DFT results

We ran HSE on the H interstitial paired with a La-on-Hf substitution (Hᵢ–La_Hf) in monoclinic HfO₂ (lowest-energy structure taken separately for each charge) (remark: not checked against measurements) and found that its ΔE^f (q = -2, EF = Ev, hydrostatic, ΔV/V0 = -1.5%) is 313 meV, its ΔE^f (q = -2, EF = Ev, hydrostatic, ΔV/V0 = +1.5%) is -280 meV, its formation enthalpy change of the defect in charge state -2 with +2% equibiaxial strain in the (001) plane, Fermi energy at the valence-band edge is -524 meV, its strain-induced shift in formation energy for charge state q = -2 with EF at the valence band maximum, uniaxial stress along [100], ε = -1% is 124 meV and its strain-induced shift in formation energy for charge state q = -2 with EF at the valence band maximum, uniaxial stress along [100], ε = +1% is -129 meV.
We ran HSE on the H interstitial paired with a substitutional Ag dopant (Hᵢ–Ag_Si) in c-Si (lowest-energy structure taken separately for each charge) (remark: the spin is unsure) and found that its hydrostatic strain-induced shift in formation energy for charge state q = 0 at ΔV/V = -1.5% is 131 meV, its hydrostatic strain-induced shift in formation energy for charge state q = 0 at ΔV/V = +1.5% is -130 meV, its formation energy at -1% strain under [110] uniaxial stress relative to the unstrained crystal, charge state 0, energetically most favourable orientation is 27 meV and its formation energy at +1% strain under [110] uniaxial stress relative to the unstrained crystal, charge state 0, energetically most favourable orientation is -82 meV.